{"formula": "NbSi2", "sg": "P6222", "case": "free-standing [0001] nanowire (d = 0.48 nm), 8 atoms per unit cell, composition Nb3Si5, competing magnetic state with local moments up to 0.2 μ_B summing to 0.09 μ_B", "xc": "r2SCAN meta-GGA", "remark": "not checked against measurements; partly reconstructed from the ideal cut; another spin state competes", "ballistic conductance per cross-sectional area (300 K, current along the wire) [×10¹⁵ S/m²]": 0.440}
{"formula": "SiO2 on the (0001) and (000-1) surfaces of 4H-SiC", "case": "Si atom (bonded to 3 C at 1.85 to 1.88 Å and 1 P at 2.18 Å; bonded to the added P; 1.4 Å into the 4H-SiC from the interface at the C face (000-1) of 4H-SiC) at a C dangling bond (backed by three Si) with P in place of the C (charge 0; 0.3 Å into the 4H-SiC from the interface at the C face (000-1) of 4H-SiC) in a stack", "xc": "PBEsol ΔSCF on HSE06 geometries", "remark": "atoms' shifts narrowly missed their lab check; one small model of the interface; the frozen core made Si's shifts 12% too large in test molecules", "core-level Si 2p binding-energy shift (relative to the same atom without the defect) [eV]": -0.11, "initial-state part of the Si 2p shift (relative to the same atom without the defect) [eV]": 0.02, "final-state (screening) part of the Si 2p shift (relative to the same atom without the defect) [eV]": -0.13}